Within r2SCAN-L, Zn3CdHfO6 (R3m) (remark: doubtful: it includes the strain energy of another functional's geometry) is found to have a formation energy per atom of -1.8 eV/atom.
Within HSE06, Sr4CaHg (P4/mmm) is found to have a formation energy per atom of -0.2 eV/atom.
CrIr2Sn (Fm-3m) was studied in HSE06 (remark: doubtful: it includes the strain energy of another functional's geometry), where its formation energy per atom equals -0.2 eV/atom.
Within SevenNet-l3i5 (machine-learned potential), Mg4Cd3Se5Te2 (R3m) is found to have a formation energy per atom of -0.8 eV/atom.
YTiCl6 (Fm-3m) was studied in SCAN+rVV10 (remark: doubtful: it includes the strain energy of another functional's geometry), where its formation energy per atom equals -2.2 eV/atom.
Ca4Pd3Zn (Pmm2) was studied in OFR2 (remark: doubtful: it includes the strain energy of another functional's geometry), where its formation energy per atom equals -0.5 eV/atom.
Within PBEsol, MnPt3Ni4 (P4/mmm) (remark: not the ground state) is found to have a formation energy per atom of -0.1 eV/atom.
Within revTPSS, Ca2AgPd3Al4 (P-4m2) (remark: doubtful: it includes the strain energy of another functional's geometry) is found to have a formation energy per atom of -0.6 eV/atom.
MgCoAu2B (P4/mmm) was studied in PBEsol, where its formation energy per atom equals 0.0 eV/atom.
Within PET-MAD-S 1.6 (machine-learned potential), Zr3Au2 (I4/mmm) is found to have a formation energy per atom of -0.4 eV/atom.
Within WC, In6AlGaSb8 (Amm2) (remark: doubtful: it includes the strain energy of another functional's geometry) is found to have a formation energy per atom of -0.1 eV/atom.
Within HSE06, Fe7SnAl4 (P-3m1) is found to have a formation energy per atom of -0.1 eV/atom.